Calculated properties

Calculations on Rh2P on GaN(0001) with r2SCAN yield an energy per unit interface area of 2.31 J m-2.
Calculations on Nb on InGaAs2(001) with r2SCAN yield an energy per unit interface area of 0.12 J m-2.
Calculations on ZrAg on SiGe(001) with r2SCAN yield an energy per unit interface area of -1.19 J m-2.
Calculations on a WP2 contact to AlN(000-1) with r2SCAN yield an energy per unit interface area of 2.45 J m-2.
With r2SCAN, we obtain for Nb5Si3 on InGaP2(001) an energy per unit interface area of 0.62 J m-2.
With r2SCAN, we obtain for Ti3Pt on H-terminated diamond(110) an energy per unit interface area of 1.00 J m-2.
Calculations on SnP3 on 4H-SiC(000-1) with r2SCAN yield an energy per unit interface area of 1.56 J m-2.
With r2SCAN, we obtain for a ZrSi contact to Si(100), with C segregated at the interface an energy per unit interface area of 1.60 J m-2.
With r2SCAN, we obtain for a Ca5Au2 contact to ZnO(10-10) an energy per unit interface area of -2.81 J m-2.
With r2SCAN, we obtain for a LaGa2 contact to 3C-SiC(100) an energy per unit interface area of 1.32 J m-2.
With r2SCAN, we obtain for Ga on InGaAs2(001) an energy per unit interface area of 0.59 J m-2.
With r2SCAN, we obtain for a RhGa contact to ZnO(10-10) an energy per unit interface area of 1.24 J m-2.
With r2SCAN, we obtain for a TaNi2Ga contact to ZnTe(110) an energy per unit interface area of 1.10 J m-2.
Calculations on MoSi2 on Si(111), with segregated Hf with r2SCAN yield an energy per unit interface area of 1.27 J m-2.
With r2SCAN, we obtain for a ScSi contact to CdZnTe2(001) an energy per unit interface area of 0.14 J m-2.
Calculations on an Er contact to 3C-SiC(100) with r2SCAN yield an energy per unit interface area of 0.80 J m-2.